compound; symmetry; functional; result
ordered K1.5Li0.5PaSe3; #12; r²SCAN+rVV10; "closest Pa–Se contact distance 2.87 angstrom; closest Li–Se contact distance 2.95 angstrom; closest K–Se contact distance 3.24 angstrom"
Zr12AgZn3; P4/mmm; r2SCAN; "closest Zr–Zn contact distance 3.06 angstrom; closest Zr–Zr contact distance 3.06 angstrom; closest Zr–Ag contact distance 3.08 angstrom"
CuP3O9; #19; r2SCAN; "closest P–O contact distance 1.48 angstrom; closest Cu–O contact distance 1.95 angstrom"
Ta3Al; #223; r2SCAN; "closest Ta–Ta contact distance 2.59 angstrom; closest Ta–Al contact distance 2.90 angstrom"
La2CuIn3; Pmm2; r2SCAN; "closest Cu–In contact distance 2.69 angstrom; closest In–In contact distance 2.87 angstrom; closest La–In contact distance 3.28 angstrom; closest La–Cu contact distance 3.32 angstrom"
SbNS2Cl6; #71; r²SCAN+rVV10; "closest N–S contact distance 1.49 angstrom; closest Sb–Cl contact distance 2.38 angstrom"
AgIrF5; #15; r2SCAN; "closest Ir–F contact distance 1.93 angstrom; closest Ag–F contact distance 2.44 angstrom"
C10H8N4I4; #2; r²SCAN+rVV10; "closest C–H contact distance 1.08 angstrom; closest N–N contact distance 1.25 angstrom; closest C–N contact distance 1.34 angstrom; closest C–C contact distance 1.38 angstrom; closest N–I contact distance 2.39 angstrom; closest I–I contact distance 2.84 angstrom"
HfFeGa5; #123; r2SCAN; "closest Fe–Ga contact distance 2.43 angstrom; closest Ga–Ga contact distance 2.62 angstrom; closest Hf–Ga contact distance 2.88 angstrom"
K2CoBr4; P21/m; r²SCAN+U+rVV10; "closest Co–Br contact distance 2.41 angstrom; closest K–Br contact distance 3.24 angstrom"
Ti3Fe4P4; #71; r2SCAN; "closest Fe–P contact distance 2.16 angstrom; closest Ti–P contact distance 2.58 angstrom"
YbP2O6; Cc; r2SCAN; "closest P–O contact distance 1.48 angstrom; closest Yb–O contact distance 2.32 angstrom"
La23Mg4Ni7; #186; r2SCAN; "closest La–Ni contact distance 2.81 angstrom; closest Mg–Mg contact distance 3.15 angstrom; closest La–La contact distance 3.48 angstrom"
Sc2CrCo3; #194; r2SCAN; "closest Co–Co contact distance 2.39 angstrom; closest Cr–Co contact distance 2.54 angstrom; closest Sc–Co contact distance 2.87 angstrom"
C13H16N4O5; Cc; r²SCAN+rVV10; "closest H–O contact distance 0.97 angstrom; closest H–N contact distance 1.02 angstrom; closest C–H contact distance 1.08 angstrom; closest C–O contact distance 1.23 angstrom; closest C–N contact distance 1.33 angstrom"
Na4Rh3IrS8; #166; r2SCAN; "closest Ir–S contact distance 2.40 angstrom; closest Rh–S contact distance 2.40 angstrom; closest Na–S contact distance 2.84 angstrom"